monoclinic thorium titanium oxide ThTi<sub>2</sub>O<sub>6</sub> (space group C2/c, no. 15), electron carriers
functional: HSE06+SOC
absolute Seebeck coefficient S(T = 900 K) at doping level N = 1e+18 cm⁻³: -850 μV K⁻¹
absolute Seebeck coefficient S(T = 900 K) at doping level N = 1e+19 cm⁻³: -652 μV K⁻¹
absolute Seebeck coefficient S(T = 900 K) at doping level N = 1e+20 cm⁻³: -454 μV K⁻¹
absolute Seebeck coefficient S(T = 900 K) at doping level N = 1e+21 cm⁻³: -256 μV K⁻¹